First-principles data

When Nb$_{2}$TaW$_{8}$ [C2/m] is calculated with LDA, the computed band-gap energy is 0.00 eV. We ran TM on As$_{4}$Cu$_{3}$MnSr$_{2}$ [P$\bar{4}$m2] (remark: not the ground state) and found that its near-Fermi-level density of states (DOS, window half-width ≈ 0.4 eV) is 0.302 states/eV per atom, its spin polarization ratio near the Fermi energy is -9.17 % and its maximum local spin moment is 3.969 μB.